PtSnS2Se2 (space group P2/m, no. 10), sheet, thickness of 2 layers by HSE06@PBE => theoretical minimum direct band gap 1.935 eV
NbTiC2 (space group P4/mmm, no. 123), Ti_Nb[0], pure-element reservoirs, 32-atom supercell by vdW-DF2 (remark: doubtful: it includes the strain energy of another functional's geometry) => defect formation enthalpy ΔH_f -1.07 eV
TaTiC2 (space group Pmm2, no. 25), V_Ti[0], pure-element reservoirs, 32-atom supercell by PBE => defect formation enthalpy ΔH_f 3.84 eV
GeSb2Se2Te2 (space group R3m, no. 160) by HSE06 (remark: doubtful: the step to a band edge, which was taken from another method's bands, may not hold here) => theoretical band gap E_g 0.33 eV
Mo3NbSe5Te3 (space group P3m1, no. 156) by r2SCAN (remark: doubtful: it includes the strain energy of another functional's geometry) => E_form -0.61 eV per atom
PdRuGe2 (space group Pmn2_1, no. 31), (010) facet, d_slab = 17.4 Å by HSE03 => theoretical band gap E_g 0.00 eV
HAlO2 (space group Pa-3, no. 205), (001) facet, d_slab = 9.5 Å by HSE06@PBE => ionization potential 8.27 eV
bismuth monotelluride (space group P-3m1, no. 164), Br_Te (site 2 of 3), 1 out of 18 by PBE+D3(BJ) (remark: doubtful) => energy of substitution -0.16 eV
PdSe2 (space group Pa-3), (111) surface, 3.6 Å film by PET-OMat-S (machine-learned potential) => surface energy per unit area 0.57 J/m2
In2Pd, (010) film, thickness ≈ 7 Å, indexed as {100} in the underlying tetragonal cell by PBEsol (remark: doubtful) => D(E) averaged from about 0.2 eV below to about 0.2 eV above E_F 0.342 states/eV per atom
CdI2-type platinum(IV) selenide, sheet, thickness of 3 layers by optB88-vdW => work function Φ 4.94 eV
calcium zirconium trioxide (space group P3m1, no. 156), (11-20) facet, d_slab = 3.5 Å by LDA => surface energy per unit area 1.19 J/m2
Fe2Co, (010) film, about 8 Å thick ({110} on the underlying cubic axes) by PBEsol => D(E) averaged from about 0.2 eV below to about 0.2 eV above E_F 0.894 states/eV per atom, spin polarization near the Fermi level -51.06 %, maximum spin magnetic moment on a single atom 2.679 μ_B
PbSiGe2 (space group Cm, no. 8), (010) facet, d_slab = 6.3 Å by LDA => work function Φ 4.35 eV
ordered Sn0.5Ge0.5Te (space group Cm, no. 8), (010) facet, d_slab = 6.4 Å by HSE06@PBE => theoretical band gap E_g 0.56 eV
K2TaNbO6 (space group Fm-3m), Na substituting for K, 1 in 8 by r2SCAN (remark: doubtful: the cell's symmetry or starting geometry may have kept it from a lower structure) => energy of substitution 0.24 eV
fluorite-type cobalt disilicide, (111) facet, d_slab = 18.4 Å by revPBE => D(E) averaged from about 0.2 eV below to about 0.2 eV above E_F 0.474 states/eV per atom
Ge3C, (11-20) film, about 7 Å thick by PBE => CBM depth below vacuum 4.28 eV
CoMn (space group P-6m2, no. 187), (11-20) facet, d_slab = 6.1 Å by PBEsol (remark: doubtful) => D(E) averaged from about 0.2 eV below to about 0.2 eV above E_F 1.987 states/eV per atom
Bi3SbTe6, sheet by HSE06 (remark: doubtful) => CBM depth below vacuum 4.35 eV
antifluorite diberyllium boride (space group Fm-3m, no. 225), (111) facet, d_slab = 10.6 Å by RPBE => D(E) averaged from about 0.2 eV below to about 0.2 eV above E_F 0.333 states/eV per atom
InAl4Sb5 (space group Imm2), (100) surface, 8.9 Å film by PBE => theoretical minimum direct band gap 0.838 eV
Ni3TiY4O12 (space group P-1, no. 2) by SevenNet-0 (machine-learned potential) => v_t (polycrystal) 3.096 km/s, θ_D from the mean sound velocity 460.5 K
ordered In0.5Ga0.5N (space group P3m1, no. 156), Ge_Ga (site 2 of 3), 1 out of 9 by LDA => theoretical E_gap (HOMO-LUMO) 0.000 eV
wurtzite cadmium monoxide by HSEsol => theoretical band gap E_g 1.01 eV [expt.: CdO (phase not stated): optical gap 2.1 eV (table mostly from optical gaps)]
Re2B (space group I4/mcm, no. 140), (101) facet, d_slab = 8.7 Å by LDA => D(E) averaged from about 0.2 eV below to about 0.2 eV above E_F 0.648 states/eV per atom
HfZrMo2Si2 (space group Pmc21) by r2SCAN => unit-cell parameter a 3.506 angstrom, cell length b 8.197 angstrom, c lattice constant 6.955 angstrom
Al4Ga2TeSe5, sheet by HSE06 (remark: doubtful) => ionization potential 6.50 eV
plumbous fluoride (space group P2_12_12_1, no. 19), (001) facet, d_slab = 16.1 Å by PBE => CBM depth below vacuum 2.27 eV
FeB-type titanium monoboride by PBEsol => E_form -0.88 eV per atom [expt.: formation enthalpy -38.3 kcal/mol (298 K, high-temperature equilibrium)]
trigonal elemental selenium, Te_Se, 5.56% Te doping by PBE+D3(BJ) => unit-cell parameter a 4.069 angstrom, c lattice constant 5.177 angstrom, average bond length at the dopant site (2 nearest neighbors) 2.621 angstrom, change in average atomic volume 1.956 %
Si3AsP2, sheet by HSE06 (remark: doubtful) => CBM depth below vacuum 3.63 eV